DFT results

1. carbon-doped SiGe (F-43m) with a dopant concentration of 7.3×10²⁰ atoms/cm³ (3.12% of the germanium replaced), neutral dopants arranged periodically in an ordered alloy, fixed undoped r2SCAN cell, without spin-orbit interaction: TASK on r2SCAN geometries (remark: the same calculation in HSE06 missed its lab check; other states lie between the host-like edges) calculated change in the band gap on doping (between the host-like band edges) -0.045 eV